Calculated properties

Zn2AlO2N in Cmc21 by the study of doping limits (r2SCAN+rVV10, against HSE06's band edges) → upper limit of the Fermi level under n-type doping, measured down from the CBM 0.33 eV, p-type pinning energy relative to the VBM 1.90 eV
monoclinic Bi7CoAl8B16O48 (010) in No. 5 by r2SCAN (remark: may be polar) → surface energy 0.93 J/m^2
tetragonal BeMgTe2 in No. 122, substitutional Zr impurity at the Mg site (Zr(Mg)) by the study of a defect in HSE06 (with r2SCAN+rVV10's lattice and size correction) → HSE06 donor ionization energy 1.22 eV, deepest defect level from the nearest band edge (HSE06) 1.22 eV
triclinic SbAs3Se6 in No. 2 by r2SCAN+rVV10 → volume 26.9 Å^3/atom